DFT results

Formula	Symmetry	System	Theory	Remark	Result	lab value
SrNiGe3	I4mm	Co substituting for Ni, 1 in 5	PBEsol	-	density of states within about 0.4 eV of the Fermi level 0.344 states/eV per atom	-
Mg6InGa5	C2/m	neutral Mg vacancy (next to 6 Ga, 2 In and 4 Mg), 24-atom cell	PBEsol	-	density of states within about 0.4 eV of the Fermi level 0.379 states/eV per atom	-
AuCu2Zn	Pmm2, no. 25	In on the Zn site, site fraction 1/8	r²SCAN+SOC	-	density of states within about 0.4 eV of the Fermi level 0.283 states/eV per atom	-
YMnPt6	P4/mmm, no. 123	Ag on the Pt site (next to 4 Mn and 8 Pt), site fraction 1/24	r²SCAN+rVV10	-	density of states within about 0.4 eV of the Fermi level 0.669 states/eV per atom; spin polarisation near the Fermi level 5.55 %; net spin moment of the cell 18.64 μB; largest spin moment on one atom 4.236 μB	-
ordered Hf0.5Zr0.5Cu3	Pmm2, no. 25	neutral vacant Cu site (site 4 of 4), supercell size: 32 atoms	PBEsol	-	density of states within about 0.4 eV of the Fermi level 0.514 states/eV per atom	-
AlB2-type TiB2	P6/mmm, no. 191	In on the Ti site, site fraction 1/8	optB88-vdW	-	density of states within about 0.4 eV of the Fermi level 0.167 states/eV per atom	-
ScZr2Al	P4/mmm, no. 123	Hf on the Zr site, site fraction 1/16	HISS	-	density of states within about 0.4 eV of the Fermi level 0.842 states/eV per atom	-
CeRh2Si2	I4/mmm, no. 139	Ir on the Rh site, site fraction 1/10	r2SCAN	-	density of states within about 0.4 eV of the Fermi level 0.939 states/eV per atom; spin polarisation near the Fermi level 44.45 %; net spin moment of the cell 3.407 μB; largest spin moment on one atom 0.655 μB	-
BaTiPt	P4/nmm, no. 129	Ag on the Pt site, site fraction 1/8	PBEsol	-	density of states within about 0.4 eV of the Fermi level 1.098 states/eV per atom	-
Au5Ag4In2	Pbam, no. 55	-	EV93	-	density of states within about 0.4 eV of the Fermi level 0.286 states/eV per atom	-
SrAuZn2Ga	I4mm, no. 107	neutral Ga self-interstitial, supercell size: 25 atoms	PBEsol	-	density of states within about 0.4 eV of the Fermi level 0.383 states/eV per atom	-
V7Ir	Im-3m, no. 229	-	optB88-vdW	-	density of states within about 0.4 eV of the Fermi level 1.204 states/eV per atom	-
ZrZnInAl	Pmmm, no. 47	neutral In-on-Al antisite, supercell size: 32 atoms	LDA	-	density of states within about 0.4 eV of the Fermi level 0.281 states/eV per atom	-
VPt3	P63/mmc	Ag substituting for Pt, 1 in 18	HSE06	doubtful: the cells may be in different spin or electronic states, so their differences needn't come from the stated change	density of states within about 0.4 eV of the Fermi level 0.558 states/eV per atom; spin polarisation near the Fermi level 25.84 %; net spin moment of the cell 8.741 μB; largest spin moment on one atom 1.773 μB	-
WMoC	P-3m1, no. 164	neutral vacant C site, supercell size: 24 atoms	PBEsol	-	density of states within about 0.4 eV of the Fermi level 0.481 states/eV per atom	-
L12-ordered CoPt3	-	-	TASK	-	density of states within about 0.4 eV of the Fermi level 0.952 states/eV per atom; spin polarisation near the Fermi level -39.82 %; largest spin moment on one atom 2.281 μB	ordered moment = 1.64 μB (L1_2 ordered, for Co, bulk, chemically ordered, polarized neutron scattering)
In3Te4	P-43m, no. 215	-	HSE06	-	density of states within about 0.4 eV of the Fermi level 0.469 states/eV per atom	-
HfPdGe	P31m, no. 157	-	WC	-	density of states within about 0.4 eV of the Fermi level 0.402 states/eV per atom	-
Hf3TaMn4	P4/mmm	Bi substituting for Ta, 1 in 4	r²SCAN+rVV10	-	density of states within about 0.4 eV of the Fermi level 0.869 states/eV per atom; spin polarisation near the Fermi level -41.22 %; largest spin moment on one atom 2.886 μB	-
Hf2TaNbC4	R-3m	-	BEEF-vdW	-	density of states within about 0.4 eV of the Fermi level 0.295 states/eV per atom	-
Au2In2BiSb	P-4m2	Sn substituting for In (site 1 of 2), 25% Sn	LDA (VWN)	-	density of states within about 0.4 eV of the Fermi level 0.440 states/eV per atom	-
Sn4Cd2Te3S3	Amm2, no. 38	-	optB86b-vdW	-	density of states within about 0.4 eV of the Fermi level 0.178 states/eV per atom	-
W3VS4Se4	Cm, no. 8	-	MVS	-	density of states within about 0.4 eV of the Fermi level 0.274 states/eV per atom	-
ordered Sn0.6Ge0.3Si0.1	Cm, no. 8	neutral vacant Sn site (site 2 of 6), supercell size: 30 atoms	r2SCAN	-	density of states within about 0.4 eV of the Fermi level 0.243 states/eV per atom	-
CaMg5AlIn	C2/c	-	LDA	doubtful	density of states within about 0.4 eV of the Fermi level 0.348 states/eV per atom	-
La8Si7Ge	Cm	-	PBEsol	-	density of states within about 0.4 eV of the Fermi level 0.815 states/eV per atom; energy of mixing from LaGe and LaSi in the Cmcm structure 2.353 meV/atom	-
RhCu2Zn5	C2/m, no. 12	neutral Zn-on-Rh antisite, supercell size: 32 atoms	r2SCAN	-	density of states within about 0.4 eV of the Fermi level 0.273 states/eV per atom	-
Ni6AuAg3In2	P3m1, no. 156	-	r2SCAN	-	density of states within about 0.4 eV of the Fermi level 0.989 states/eV per atom	-
Ca3Cu2O5	Immm	neutral O interstitial, 50-atom cell	HSE06	-	density of states within about 0.4 eV of the Fermi level 0.146 states/eV per atom	-
ZrTe	P-6m2, no. 187	S on the Te site, site fraction 1/18	optB88-vdW	-	density of states within about 0.4 eV of the Fermi level 0.299 states/eV per atom	-
HfMoSi4	P4/mmm, no. 123	neutral vacant Si site (9-fold site), supercell size: 24 atoms	LDA	-	density of states within about 0.4 eV of the Fermi level 0.402 states/eV per atom	-
V3MnGa2C2	P3m1, no. 156	-	r²SCAN+rVV10	-	density of states within about 0.4 eV of the Fermi level 0.451 states/eV per atom; spin polarisation near the Fermi level -18.65 %; largest spin moment on one atom 2.702 μB	-